[r2SCANh] Mg2Ti3O8 in P31c: volume = 10.9 Å³/atom
[r2SCAN] ordered Ga₀.₂Al₀.₈N in P3m1: volume = 10.6 Å³/atom
[HSE06] Be₅Si₂N₆ in Pmma, temperature: 300: lattice thermal conductivity in its best direction at 300 K by the Boltzmann equation in HSE06 = 126.74 W/(m K), mean lattice thermal conductivity with one isotope of each element at 300 K by the Boltzmann equation in HSE06 = 88.59 W/(m K), share of the heat-carrying phonons' scattering that is by four-phonon collisions at 300 K by the Boltzmann equation in HSE06 = 2.3 %, free path beyond which half of the heat is carried at 300 K by the Boltzmann equation in HSE06 = 88.7 nm, lattice thermal conductivity along a at 300 K by the Boltzmann equation in HSE06 = 62.32 W/(m K), lattice thermal conductivity along b at 300 K by the Boltzmann equation in HSE06 = 126.74 W/(m K)
[r2SCAN+rVV10] Ge₃SeS₂ in P2₁/m: bulk modulus = 28 GPa
[r2SCAN] TlTbF₄ (thallium terbium fluoride) in P3m1: density = 7.12 g/cm³, energy above competing phases = 54 meV/atom
[r2SCAN+rVV10] intermetallic ZrNb₅In₂ in P4̄m2: volume = 19.1 Å³/atom
[Boltzmann equation in r2SCAN+rVV10] Cs₂RbBiTe₃ (cesium rubidium bismuth telluride) in P2₁3: share of the lattice thermal conductivity that is tunnelling between modes at 300 K by the Boltzmann equation in r2SCAN = 43.00 %, ratio of the best direction's lattice thermal conductivity to the worst's at 300 K by the Boltzmann equation in r2SCAN = 1.00, lattice thermal conductivity in its worst direction at 300 K by the Boltzmann equation in r2SCAN = 0.22 W/(m K), mean width of the phonons, as a share of their frequency, at 300 K by the Boltzmann equation in r2SCAN = 5.00 %, mean lattice thermal conductivity in r2SCAN with dispersion forces at 300 K = 0.22 W/(m K)
[AMSET without the carriers' screening of phonons (r2SCAN's bands fitted to HSE06's, with spin-orbit coupling)] In₁₈O₁₉ (indium oxide) in Imm2, temperature: 900, bands: hse06, carriers: electrons, doping: 19: Seebeck coefficient with 10¹⁹ electrons per cm³ at 900 K by AMSET = -248 μV/K, peak power factor with electrons at 900 K by AMSET = 3.4 μW/(cm K²), peak power factor with electrons at 900 K by AMSET along the best axis = 5.0 μW/(cm K²), ratio of the best axis's peak power factor with electrons at 900 K by AMSET to the worst axis's at that doping = 1.9, peak figure of merit with electrons at 900 K for an assumed lattice = 0.24